Simulation summary

PdCu4In (F-43m), Mg substituting for In, 1 in 4
functional: DFT-r2SCAN
electronic DOS in a window of about ±0.4 eV centered on the Fermi energy: 0.345 states/eV per atom

ordered Ta₀.₃₇₅Nb₀.₆₂₅N (P6̄m2)
functional: DFT-HSE06
electronic DOS in a window of about ±0.4 eV centered on the Fermi energy: 0.140 states/eV per atom

CaLa₁₃Zr₂ (Amm2), near pair
functional: HSEsol
electronic DOS in a window of about ±0.4 eV centered on the Fermi energy: 1.214 states/eV per atom

V₂W₅C₂N₅ (P3m1)
functional: optB86b-vdW
electronic DOS in a window of about ±0.4 eV centered on the Fermi energy: 0.335 states/eV per atom

monoclinic BaBiO3 (C2/m), Mo substituting for Bi (site 1 of 2), 1 in 6
functional: DFT-r2SCAN
electronic DOS in a window of about ±0.4 eV centered on the Fermi energy: 0.096 states/eV per atom

TiV2Sn (P42/mmc), Nb substituting for Ti, 12.5% Nb
functional: DFT (LDA)
remark: doubtful: the cells may differ in a second way, such as a distortion that only some of them made, so their differences needn't come from the stated change
electronic DOS in a window of about ±0.4 eV centered on the Fermi energy: 1.413 states/eV per atom

Ru₄Rh₃Co₅ (P3m1)
functional: vdW-DF-cx
remark: doubtful
electronic DOS in a window of about ±0.4 eV centered on the Fermi energy: 1.249 states/eV per atom
DOS spin polarization near EF: -2.10 %
largest on-site spin moment: 1.666 μB

Pt₂Si₃ (P6₃/mmc)
functional: HSE12s
electronic DOS in a window of about ±0.4 eV centered on the Fermi energy: 0.218 states/eV per atom

Ca₃Mg₃In₈ (C2/m), neutral Mg antisite on the Ca site (Mg_{Ca}) (17-fold site), cell size N_atoms = 28
functional: DFT-r2SCAN
electronic DOS in a window of about ±0.4 eV centered on the Fermi energy: 0.352 states/eV per atom

ordered Hf₀.₅Zr₁.₅N (Cmmm), Mo atom occupying a Hf lattice site (Mo_{Hf}), 1/4 substitution
functional: r²SCAN+SOC
electronic DOS in a window of about ±0.4 eV centered on the Fermi energy: 0.430 states/eV per atom

TiAl7 (Fm-3m), neutral Al vacancy (next to 10 Al and 2 Ti), 32-atom cell
functional: DFT-HSE06
electronic DOS in a window of about ±0.4 eV centered on the Fermi energy: 0.484 states/eV per atom

CuZnBi, Se substituting for Bi in a sheet, 1 in 8
functional: DFT-HSE06
remark: doubtful
electronic DOS in a window of about ±0.4 eV centered on the Fermi energy: 0.198 states/eV per atom

Ti₃CrN₄ (R3̄m), neutral missing Cr atom (v_{Cr}), cell size N_atoms = 32
functional: DFT-HSE06
electronic DOS in a window of about ±0.4 eV centered on the Fermi energy: 0.232 states/eV per atom
DOS spin polarization near EF: -25.82 %
cell spin magnetic moment: 6.682 μB
largest on-site spin moment: 2.386 μB

ZrNi₃Ge₂ (P6₃/mmc), neutral Zr antisite on the Ni site (Zr_{Ni}) (7-fold site), cell size N_atoms = 36
functional: DFT-HSE06
electronic DOS in a window of about ±0.4 eV centered on the Fermi energy: 0.408 states/eV per atom

Pd₂NiZn (Fm3̄m)
functional: r²SCAN+rVV10
electronic DOS in a window of about ±0.4 eV centered on the Fermi energy: 0.743 states/eV per atom
DOS spin polarization near EF: -71.10 %
largest on-site spin moment: 0.821 μB

rock-salt HfN, Lu atom occupying a Hf lattice site (Lu_{Hf}), 1/27 substitution
functional: DFT-HSE06
electronic DOS in a window of about ±0.4 eV centered on the Fermi energy: 0.234 states/eV per atom

Cu3SbSe4 (I-42m), Pb substituting for Cu (site 2 of 2), 16.7% Pb
functional: r²SCAN+rVV10
electronic DOS in a window of about ±0.4 eV centered on the Fermi energy: 0.529 states/eV per atom

Y₃ZrO (R3̄m)
functional: optB88-vdW
electronic DOS in a window of about ±0.4 eV centered on the Fermi energy: 1.121 states/eV per atom

AlW₄ (I4/m)
functional: r²SCAN+SOC
electronic DOS in a window of about ±0.4 eV centered on the Fermi energy: 0.452 states/eV per atom

Ge2Si7C3 (Cm)
functional: MS2
electronic DOS in a window of about ±0.4 eV centered on the Fermi energy: 0.088 states/eV per atom

Ta₂RuAl₃ (P6₃/mmc), neutral missing Ru atom (v_{Ru}), cell size N_atoms = 36
functional: HISS
electronic DOS in a window of about ±0.4 eV centered on the Fermi energy: 0.475 states/eV per atom

BaRu2Ge2 (Fddd), neutral Ge vacancy, 30-atom cell
functional: DFT-HSE06
electronic DOS in a window of about ±0.4 eV centered on the Fermi energy: 0.255 states/eV per atom

CuGaTe₂ (P3m1)
functional: DFT-PBEsol
electronic DOS in a window of about ±0.4 eV centered on the Fermi energy: 0.254 states/eV per atom
Voigt–Reuss–Hill shear modulus: 17.59 GPa
polycrystalline Young's modulus (Hill): 47.56 GPa
elastic tensor component C11: 75.26 GPa
elastic tensor component C12: 50.23 GPa
elastic tensor component C13: 30.99 GPa
expt.: CuGaTe2 (chalcopyrite, I-42d): Young's modulus = 60.4 GPa (ultrasound)

W3ReS7Se (P3m1), F substituting for S (site 7 of 7), 1 in 21
functional: rVV10
electronic DOS in a window of about ±0.4 eV centered on the Fermi energy: 0.327 states/eV per atom

Ti2NbMoFe2 (C2/m)
functional: DFT-r2SCAN
electronic DOS in a window of about ±0.4 eV centered on the Fermi energy: 0.914 states/eV per atom

A15 Nb₃Pt (Pm3̄n), Al atom occupying a Pt lattice site (Al_{Pt}), 1/8 substitution
functional: DFT-PBEsol
electronic DOS in a window of about ±0.4 eV centered on the Fermi energy: 0.984 states/eV per atom

BaAuSbSe₃ (P2₁/m)
functional: rev-vdW-DF2
electronic DOS in a window of about ±0.4 eV centered on the Fermi energy: 0.109 states/eV per atom

Mg2YSnN (P4/mmm), neutral Sn-on-Mg antisite, 30-atom cell
functional: BEEF-vdW
electronic DOS in a window of about ±0.4 eV centered on the Fermi energy: 0.142 states/eV per atom

D022 VAl₃ (I4/mmm), Zr atom occupying an Al lattice site (Zr_{Al}) (site 1 of 2), 1/27 substitution
functional: DFT-r2SCAN
remark: doubtful: the average over energy may be far from the value at the Fermi level itself, and can even change the other way
electronic DOS in a window of about ±0.4 eV centered on the Fermi energy: 0.292 states/eV per atom

ordered W₀.₇₅Mo₀.₂₅Ge₀.₅Si₁.₅ (C2/m)
functional: DFT-r2SCAN
electronic DOS in a window of about ±0.4 eV centered on the Fermi energy: 0.119 states/eV per atom

Ag5ZnP (P4/mmm)
functional: DFT (LDA)
electronic DOS in a window of about ±0.4 eV centered on the Fermi energy: 0.328 states/eV per atom

Ba₃Au₂Zn₂P₄ (P3̄m1), Cu atom occupying a Zn lattice site (Cu_{Zn}), 1/8 substitution
functional: DFT-HSE06
electronic DOS in a window of about ±0.4 eV centered on the Fermi energy: 0.056 states/eV per atom